{"compound": "orthorhombic CaCuN", "space_group": "Pmmm, #47", "method": "r2SCAN", "formation energy [eV per atom]": -0.63}
{"compound": "monoclinic Ba35GdGe16O4", "space_group": "Pm, #6", "method": "r2SCAN", "formation energy [eV per atom]": -0.92}
{"compound": "orthorhombic Zr3Mn2Ge3", "space_group": "Cmcm, #63", "method": "r2SCAN", "formation energy [eV per atom]": -0.69}
{"compound": "tetragonal Na4Bi2S", "space_group": "I4/mmm, #139", "method": "r2SCAN+rVV10", "formation energy [eV per atom]": -0.72}
{"compound": "triclinic Ba2Sc2(B2O5)(BO3)2", "space_group": "P-1, #2", "method": "PBE0", "formation energy [eV per atom]": -3.05}
{"compound": "rhombohedral Ta4W2Re2O23", "space_group": "R32, #155", "method": "r2SCAN+rVV10", "formation energy [eV per atom]": -2.44}
{"compound": "rhombohedral Li3Y7Ge2S8", "space_group": "R3m, #160", "method": "r2SCAN", "formation energy [eV per atom]": -1.89}
{"compound": "LiNbO2", "space_group": "Cm", "method": "r2SCAN", "formation energy [eV per atom]": -2.44}
{"compound": "rhombohedral Cu3Ti3O8", "space_group": "R-3m, #166", "method": "r2SCAN", "formation energy [eV per atom]": -2.21}
{"compound": "trigonal Nb2CSe2", "space_group": "P-3m1, #164", "method": "r2SCAN", "formation energy [eV per atom]": -0.91}
{"compound": "monoclinic Er2Ru2Sn", "space_group": "C2/c, #15", "method": "r2SCAN", "formation energy [eV per atom]": -0.56}
{"compound": "trigonal BiGaTeO6", "space_group": "P-31c, #163", "method": "r2SCAN", "formation energy [eV per atom]": -1.49}
{"compound": "VSbO4", "space_group": "P21/m", "method": "r2SCAN+D4", "formation energy [eV per atom]": -2.10}
{"compound": "hexagonal Ta2NiAl3", "space_group": "P6_3/mmc, #194", "method": "r2SCAN", "formation energy [eV per atom]": -0.53}
{"compound": "In5Al7N7", "space_group": "P3m1", "method": "r2SCAN", "formation energy [eV per atom]": -1.17}
{"compound": "tetragonal Rh2ZnB2", "space_group": "I4/mmm, #139", "method": "revTPSS", "formation energy [eV per atom]": -0.34}
{"compound": "Zr5Ga4Si", "space_group": "Cmcm", "method": "r2SCAN", "formation energy [eV per atom]": -0.77}
{"compound": "rhombohedral AgRhS2", "space_group": "R-3m, #166", "method": "HSE06", "formation energy [eV per atom]": -0.56}
{"compound": "cubic Li3InN2", "space_group": "Ia-3, #206", "method": "r2SCAN", "formation energy [eV per atom]": -0.45}
{"compound": "rhombohedral Al4PS3Cl3", "space_group": "R-3m, #166", "method": "r2SCAN+rVV10", "formation energy [eV per atom]": -1.26}
{"compound": "OsPt3Sb3As3Te2", "space_group": "P21", "method": "r2SCAN+rVV10", "formation energy [eV per atom]": -0.43}
{"compound": "tetragonal Ti4MoB2HSe", "space_group": "I4/mcm, #140", "method": "PBEsol", "formation energy [eV per atom]": -0.88}
{"compound": "orthorhombic PbBi2O4", "space_group": "Cmcm, #63", "method": "optB86b-vdW", "formation energy [eV per atom]": -1.23}
{"compound": "monoclinic K2Sc12Ge3PS11", "space_group": "C2, #5", "method": "r2SCAN", "formation energy [eV per atom]": -1.85}
{"compound": "hexagonal Co3Ga", "space_group": "P6_3/mmc, #194", "method": "r2SCAN", "formation energy [eV per atom]": -0.01}
{"compound": "rhombohedral CdGa4Sb4Se", "space_group": "R3m, #160", "method": "r2SCAN+rVV10", "formation energy [eV per atom]": -0.30}
{"compound": "rhombohedral BiInF6", "space_group": "R-3, #148", "method": "HSE06+D3", "formation energy [eV per atom]": -2.51}
{"compound": "monoclinic Ni13FeO14", "space_group": "C2/m, #12", "method": "r2SCAN+U", "formation energy [eV per atom]": -1.25}
{"compound": "monoclinic Cu2HgZn5Al2Te10", "space_group": "C2, #5", "method": "r2SCAN+rVV10", "formation energy [eV per atom]": -0.44}
{"compound": "hexagonal Ba2GaTaO6", "space_group": "P6_3mc, #186", "method": "r2SCAN", "formation energy [eV per atom]": -3.00}
{"compound": "orthorhombic Rb2Zn2ThSe3S2", "space_group": "Cmcm, #63", "method": "r2SCAN", "formation energy [eV per atom]": -1.47}
{"compound": "tetragonal Ca3Ga2Sn3O12", "space_group": "I4_1/acd, #142", "method": "r2SCAN", "formation energy [eV per atom]": -2.40}